FeCo5Ga6(001) slab (Immm, orthorhombic), 6.0 Å slab
functional: HISS
remark: doubtful: it includes the strain energy of another functional's geometry
surface energy: -0.17 J/m²